Computed values

InGa3N2Sb2 in Cm, (010) surface, 5.7 Å film
functional: r2SCAN+SOC
electron affinity: 4.21 eV

TlLi2Cl3, film, in (010) orientation,, ~8 Å thick, indexed on the ordered crystal's axes, outermost Tl replaced by Cs
functional: optB88-vdW
electron affinity: 1.85 eV

Al2GaPSb2(100) in #44, film thickness 10.5 Å
functional: N12-SX
electron affinity: 3.99 eV

NiLaSb(11-20) in #194, film thickness 6.5 Å
functional: HSE06
remark: doubtful: this k-mesh is coarse for a metal
electron affinity: 3.47 eV

UPO4Cl(001) in #63, film thickness 7.0 Å
functional: PBEsol
electron affinity: 4.49 eV

NiS2, isolated sheet
functional: r2SCAN
electron affinity: 4.39 eV

AlGaS3(010) in #62, film thickness 5.3 Å
functional: PBEsol
electron affinity: 4.16 eV

SnSi8C(010) in #8, film thickness 3.7 Å
functional: HISS
electron affinity: 4.24 eV